{"formula": "ZrTi7N4", "sg": "Amm2", "xc": "PBE", "near-Fermi-level density of states (DOS, window half-width ≈ 0.4 eV) [states/eV per atom]": 0.533}
{"formula": "Heusler TiFe2Sn", "sg": "Fm-3m", "xc": "MS2", "near-Fermi-level density of states (DOS, window half-width ≈ 0.4 eV) [states/eV per atom]": 0.040}